Computed values

| formula | space group | functional | remark | ΔE_f [eV atom⁻¹] |
|---|---|---|---|---|
| GePb8C | R3m | DFT-r2SCAN | - | 0.6 |
| Rb2ThSnS4 | P2/m | vdW-DF-cx | doubtful: it includes the strain energy of another functional's geometry | -1.5 |